First-principles data

With B2GP-PLYP-D3(BJ)//ωB97X-D3(BJ), we obtain for the gas-phase dissociative ionization e⁻ + SiH2(NEtMe) → SiH2 + NEtMe⁺ (rearranged) + 2 e⁻ (remark: not checked against measurements) a thermodynamic threshold (T = 0 K) of 8.19 eV.
Calculations on cluster of 5 Ru atoms on freestanding single-layer MoS$_{2}$ with one S vacancy per 16 top-layer S sites (lowest-energy structure found, unreacted with the surface) with PBEsol (remark: the same calculation in r2SCAN+rVV10 missed its lab check) yield a ΔE per atom relative to bulk metal of 2.21 eV and an average energy per atom needed to remove all atoms of the cluster from the surface to vacuum as free atoms of 5.56 eV.
Calculations on O bound to the Si vacancy in hexagonal Pd$_{2}$Si (dipalladium silicide) in P$\bar{6}$2m (the lowest of the inequivalent Si sites, O next to 1 Si, host Si displaced off the lattice sites, including the vacancy's formation, O taken from O2 gas, removed Si referred to the pure element) with r2SCAN (remark: not checked against measurements) yield a solution energy without ZPE correction of 1.12 eV and a zero-point-corrected energy of solution ΔE$_{sol}$ of 1.13 eV.
Calculations on a free-standing 0.46 nm diameter [110] nanowire of Co in Fm-3m (4 atoms per repeat, 300 K, current along the wire) with r²SCAN on rescaled PBEsol geometries (remark: not checked against measurements) yield a ballistic-limit conductance (chemical potential shift Δμ = -0.2 eV) of 2.85 G₀, a ballistic-limit conductance (chemical potential shift Δμ = -0.1 eV) of 3.28 G₀, a ballistic-limit conductance (chemical potential shift Δμ = +0.1 eV) of 3.97 G₀ and a ballistic-limit conductance (chemical potential shift Δμ = +0.2 eV) of 3.66 G₀.
With ωB97M-V/SMD//B3LYP-D4 with no outer waters, we obtain for the aqueous conversion of [VOCl2(H2O)3] (distorted octahedral, doublet) to [VOCl2(H2O)2] (square pyramidal, doublet) (water in the balanced reaction taken as liquid) (remark: not checked against measurements) a ΔG° at 25 °C of 2.2 kJ/mol.
With r2SCAN, we obtain for an O atom (bonded to 1 In, 1 Ga and 1 Zn; 3.91 Å from the defect) (the higher in shift of 2 such) at an O vacancy (charge +2; the missing O was bonded to 2 In and 1 Zn; nearest metals In at 2.2 Å, Zn at 2.5 Å, Ga at 2.9 Å, In at 3.4 Å and Zn at 3.5 Å) in non-crystalline InGaZnO$_{4}$ formed by cooling at 3 kelvin per picosecond (remark: not checked against measurements; a learned potential made the glass; without the cell's charged background, about 0.2 eV higher per unit of positive charge; with the core hole its sign may differ) an O 1s XPS binding energy shift (initial-state approximation) referenced to the mean of all O sites in the defect-free film of -0.17 eV and an O 1s BE shift (initial state only, same atom, defective minus pristine) of -0.07 eV.
With RPBE, we obtain for interstitial C at the coincidence interface of RhAl(110) with O-terminated α-quartz SiO2(0001) (one solute atom per 1.25 nm², matched at 10:6 surface cells, rotated by 0°, SiO2 strained by 0.9% and -1.1%) (remark: not checked against measurements; an idealized interface, with no sites tried inside the SiO2; the partner has distorted) a most negative segregation energy from an interstitial site in bulk RhAl (negative if segregation is favoured) of -3.61 eV.
With r²SCAN+rVV10, we obtain for polar orthorhombic (Pca21) ZrO2 with Y on 6.25% of the cation sites and compensating vacancies on 1.56% of the O sites ((111) film at -3% biaxial strain, one quasi-random Zr30Y2O63 cell, single domain, axis 1 the long one and 3 along the polarization as counted from fluorite) (remark: not checked against measurements) a piezoelectric stress constant e33 of -2.88 C/m2, a piezoelectric stress constant e31 of -0.29 C/m2, a piezoelectric stress constant e32 of -2.53 C/m2, a piezoelectric stress constant e15 of 0.05 C/m2 and a piezoelectric stress constant e24 of 0.92 C/m2.